## threefold vacancy beside Ti in HfO2 at Δμ(O) = −1 eV
r2SCAN (Freysoldt) results
adiabatic detrapping energy of the first captured electron: 1.84 eV
optical depth of the first trapped electron: 2.87 eV
U_eff: 0.376 eV
binding energy (BE): 0.436 eV